First-principles data

Formula	Space group	Method	B0 [GPa]
silicon diselenide	I-42d	r²SCAN+rVV10	28